Computed values

DFT-PBEsol run on Na4AlInI6 (C2/m) (remark: doubtful: it relaxed to a cell whose proportions differ from the given one's by over 8%) finished: enthalpy of formation = -1.0 eV per atom
mBJ run on monoclinic NaLiZrSe3 (C2/m, #12) finished: computed smallest direct gap = 1.867 eV